Computed values

The band of the scissor of CH2 bonded to two C (2 modes per cell) at the reacting site after the step Ru(chd)(CO)3 → Ru(chd)(CO)2* + CO (chd = 1,3-cyclohexadiene) on NH2/NH-terminated β-Si3N4(0001) (6.0 NH2 nm⁻², 6.0 NH nm⁻²) (1.5 nm² cell) was studied in r²SCAN+rVV10 (remark: such values missed their lab check in r2SCAN+rVV10; the product may have lower forms), where its harmonic wavenumber of the band's lowest mode equals 1489 cm-1 and its harmonic wavenumber of the band's highest mode equals 1503 cm-1. Within r²SCAN+rVV10, the band of the Si-O stretch of O bonded to Ge and Si (mixed with the bend of OH bonded to Ge; Ge-O stretch of O bonded to Ge and Si; 2 modes per cell) at the reacting site before the step Ge-O-H* + HfCl4 → Ge-O-HfCl3* + HCl (earlier: GeCl4 binds at O-H and loses Cl as HCl, then H2O replaces the grafted group's Cl with OH, releasing HCl (three times)) on α-cristobalite SiO2(101) surface with 4.9 single silanol groups per nm² (1.6 nm² cell) (remark: such values missed their lab check in r2SCAN+rVV10) is found to have a harmonic wavenumber of the band's lowest mode of 1108 cm-1, a harmonic wavenumber of the band's highest mode of 1139 cm-1, a harmonic wavenumber (as seen by a field normal to the surface) of 1132 cm-1 and a harmonic wavenumber (as seen by a field parallel to the surface) of 1114 cm-1. Within r²SCAN+rVV10, the band of the umbrella of CH3 bonded to N (mixed with the antisymmetric deformation of CH3 bonded to N; 3 modes per cell) at the reacting site before the step NMe2* + H* → HNMe2 (earlier: HNMe2 dissociates at a bond to H) on bare iridium (111) substrate (1.0 nm² cell) (remark: such values missed their lab check in r2SCAN+rVV10) is found to have a harmonic wavenumber of the band's lowest mode of 1408 cm-1 and a harmonic wavenumber of the band's highest mode of 1439 cm-1. Within r²SCAN+rVV10, the band of the bend of CH bonded to two C and Ru (the 2nd highest in wavenumber of 5 such; 2 modes per cell) at the reacting site after the step RuCp2 → C10H9Ru* + H* (RuCp2 dissociates at a C-H bond of a ring) on O/Ru(0001) at θ = 1/4 ML, hcp hollow sites, (2×2) (1.0 nm² cell) (remark: such values missed their lab check in r2SCAN+rVV10; the product may have lower forms) is found to have a harmonic wavenumber of the band's lowest mode of 1264 cm-1 and a harmonic wavenumber of the band's highest mode of 1270 cm-1. The band of the antisymmetric C-H stretch of CH3 bonded to O (mixed with the symmetric C-H stretch of CH3 bonded to C; 2 modes per cell) at the reacting site after the step Si-H* + Hf(MeCp)2Me(OMe) → Si-Hf(MeCp)2(OMe)* + CH4 on Si(100)-(2×1), with one H on each dimer atom (1.2 nm² cell) was studied in r²SCAN+rVV10 (remark: the product may have lower forms), where its harmonic wavenumber of the band's lowest mode equals 3013 cm-1, its harmonic wavenumber of the band's highest mode equals 3039 cm-1, its harmonic wavenumber (as seen by a field normal to the surface) equals 3039 cm-1 and its harmonic wavenumber (as seen by a field parallel to the surface) equals 3033 cm-1. Within r²SCAN+rVV10, the band of the umbrella of GeH3 bonded to Si (2 modes per cell) at the reacting site after the step Ge2H6(g) → GeH3* + GeH3* (at the two atoms of one dimer (bare Si and bare Si)) on 2×1 Si0.5Ge0.5(001) with an adlayer of hydrogen everywhere but the reacting site (2.5 nm² cell) (remark: the product may have lower forms) is found to have a harmonic wavenumber of the band's lowest mode of 765 cm-1, a harmonic wavenumber of the band's highest mode of 781 cm-1, a harmonic wavenumber (as seen by a field normal to the surface) of 781 cm-1 and a harmonic wavenumber (as seen by a field parallel to the surface) of 765 cm-1. Within r²SCAN+rVV10, the band of the Ge-O stretch of OH bonded to Ge (4 modes per cell) at the reacting site before the step O-H* + SiMe3(NMe2) → O-SiMe3* + HNMe2 on Ge(100)-2×1 saturated with one OH and one H per dimer (OH groups aligned on one side of the row) (1.3 nm² cell) is found to have a harmonic wavenumber of the band's lowest mode of 639 cm-1 and a harmonic wavenumber of the band's highest mode of 658 cm-1. The band of the umbrella of CH3 bonded to two Mo and Pt (mixed with the umbrella of CH3 bonded to Pt; 2 modes per cell) at the reacting site after the step Pt(MeCp)Me3 → Pt(MeCp)Me2* + Me* on bare molybdenum (110) substrate (1.1 nm² cell) was studied in r²SCAN+rVV10 (remark: such values missed their lab check in r2SCAN+rVV10; other bonds also changed, which the equation doesn't show; the product may have lower forms), where its harmonic wavenumber of the band's lowest mode equals 1176 cm-1 and its harmonic wavenumber of the band's highest mode equals 1188 cm-1. Within r²SCAN+rVV10, the band of the O-H stretch of weakly hydrogen-bonded OH bonded to two Al (3 modes per cell) at the reacting site after the step O-H* + HfI4 → O-HfI3* + HI on hydroxylated α-Al2O3(0001), with 15.3 bridging OH per nm² (1.4 nm² cell) (remark: such values missed their lab check in r2SCAN+rVV10; the product may have lower forms) is found to have a harmonic wavenumber of the band's lowest mode of 3741 cm-1 and a harmonic wavenumber of the band's highest mode of 3754 cm-1. Within r²SCAN+rVV10, the band of the bend of CH bonded to two C and Hf (the 5th highest in wavenumber of 6 such; 4 modes per cell) at the reacting site after the step O-H* + HfCp2Cl2 → O-Hf(C5H5)2Cl* + HCl on hydroxylated m-HfO2(-111) with 2.3 terminal and 2.3 bridging OH groups per nm² (1.3 nm² cell) (remark: such values missed their lab check in r2SCAN+rVV10; the product may have lower forms) is found to have a harmonic wavenumber of the band's lowest mode of 909 cm-1 and a harmonic wavenumber of the band's highest mode of 945 cm-1. Within r²SCAN+rVV10, the band of the umbrella of CH3 bonded to Sn (3 modes per cell) at the reacting site before the step O-SnMe3* + H2O → O-SnMe2(OH)* + CH4 (earlier: SnMe4 binds at O-H and loses Me as CH4) on amorphous InGaZnO4 with 6.9 OH/nm² (1.2 nm² cell) (remark: such values missed their lab check in r2SCAN+rVV10; one small patch, and a learned potential made the glass) is found to have a harmonic wavenumber of the band's lowest mode of 1181 cm-1 and a harmonic wavenumber of the band's highest mode of 1205 cm-1. Within r²SCAN+rVV10, the band of the Si-O stretch of OH bonded to Si (the lower in wavenumber of 2 such; 10 modes per cell) at the reacting site before the step O-H* + HfCl4 → O-HfCl3* + HCl on OH-functionalized 4H-SiC(0001) with one group per top-layer Si atom (1.0 nm² cell) (remark: an idealized termination) is found to have a harmonic wavenumber of the band's lowest mode of 839 cm-1 and a harmonic wavenumber of the band's highest mode of 867 cm-1.